zinc metasilicate (ZnSiO₃) (space group Pnc2, orthorhombic), (010)-oriented surface, 3.6 Å film; DFT (PBEsol); electron affinity χ: 3.93 eV
plumboselite (Pb3SeO5) (space group Cmc21), sheet, 1 layer; HISS; electron affinity χ: 1.94 eV
Ca₄N₂BrI(112̄0) surface (space group R3̄m, rhombohedral), 7.4 Å film; hybrid DFT (HSE06); electron affinity χ: 1.78 eV
KMnF4 (space group P21/c), (010) surface, 3.8 Å film; hybrid DFT (HSE06); electron affinity χ: 3.95 eV
Na2CuF4 (space group P21/c), (010) surface, 4.6 Å film; DFT (PBEsol); electron affinity χ: 4.37 eV
CdZn₂Te₃(100) surface (space group Cmc2₁, orthorhombic), 13.1 Å film; DFT (PBEsol); electron affinity χ: 3.63 eV
MgCdO₂(001) surface (space group Pmmn, orthorhombic), 12.8 Å film; DFT (r2SCAN); electron affinity χ: 4.16 eV
In₂SiS₃ (space group P1̄, triclinic), nanosheet, 1 layer; DFT-LDA; electron affinity χ: 2.88 eV
SnHgS₂(112̄0) surface (space group P3̄m1, trigonal), 9.1 Å film; hybrid DFT (HSE06); electron affinity χ: 4.31 eV
CdGePAs(010) surface (space group Cc, monoclinic), 8.2 Å film; DFT (r2SCAN); electron affinity χ: 4.44 eV
lanthanum yttriate (LaYO₃) (space group P6/mmm, hexagonal), (101̄1)-oriented surface, 16.2 Å film; DFT (r2SCAN); electron affinity χ: 1.58 eV
ScAg₂InO₄(101̄0) surface (space group P3̄m1, trigonal), 11.2 Å film; TM; electron affinity χ: 4.53 eV
vanadium(IV) selenide (VSe₂), I_Se center in a sheet, 12.5% I; HISS (remark: doubtful); electron affinity χ: 5.01 eV
KInTe2 (space group I4/mcm), (100) surface, 4.3 Å film; DFT (PBEsol); electron affinity χ: 3.41 eV
δ-gallium monoselenide, nanosheet, 3 layers; r2SCAN+rVV10; electron affinity χ: 3.76 eV [measured: GaSe (phase not stated): electron affinity 3.35 eV]
In₂Al₂PSb₃(010) surface (space group Cm, monoclinic), 10.9 Å film; BEEF-vdW; electron affinity χ: 4.24 eV
AcHO₂(100) surface (space group P2₁, monoclinic), 8.5 Å film; DFT (PBEsol); electron affinity χ: 1.40 eV
TlHfS₂F(010) surface (space group P2₁/m, monoclinic), 12.7 Å film; hybrid DFT (HSE06); electron affinity χ: 3.91 eV
GaAlNAs(110) surface (space group P222₁, orthorhombic), 3.6 Å film; DFT (PBEsol); electron affinity χ: 3.41 eV
In₃Al₂PSb₄(010) surface (space group Cm, monoclinic), 8.8 Å film; DFT (r2SCAN); electron affinity χ: 3.87 eV
Ga₂BP₃(112̄0) surface (space group P3m1, trigonal), 7.3 Å film; r2SCAN+D3(BJ)-ATM; electron affinity χ: 4.41 eV
SnGe₃S₂Se₂(112̄0) surface (space group R3m, rhombohedral), 3.9 Å film; hybrid DFT (HSE06); electron affinity χ: 3.64 eV
GaAl₄P₄As(100) surface (space group Imm2, orthorhombic), 5.8 Å film; DFT (PBEsol); electron affinity χ: 5.20 eV
HgZn3S3Te (space group P3m1), (11-20) surface, 6.0 Å film; EV93; electron affinity χ: 3.36 eV
GaB₄As₅(100) surface (space group Imm2, orthorhombic), 6.9 Å film; LAK; electron affinity χ: 4.58 eV
lanthanum pyrosilicate (La₂Si₂O₇) (space group C2/m, monoclinic), (110)-oriented surface, 11.4 Å film; r2SCAN+D4; electron affinity χ: 0.99 eV
Al4PAs3 (space group P3m1), (11-20) surface, 7.9 Å film; DFT (r2SCAN); electron affinity χ: 3.72 eV
InGa₄P₂As₃(100) surface (space group I4̄m2, tetragonal), 4.0 Å film; DFT (r2SCAN); electron affinity χ: 3.68 eV
Ga2AlPAs2 (space group Imm2), (010) surface, 5.9 Å film; DFT (PBEsol); electron affinity χ: 5.13 eV
Rb2AgTaS4 (space group Fddd), (010) surface, 6.8 Å film; DFT (r2SCAN); electron affinity χ: 2.22 eV
Sb2S2Te (space group R3m), sheet, 1 layer; PBEsol+D3(BJ)-ATM (remark: doubtful); electron affinity χ: 3.97 eV
Na2ZnSiSe4 (space group I-4), (100) surface, 16.6 Å film; hybrid DFT (HSE06); electron affinity χ: 3.16 eV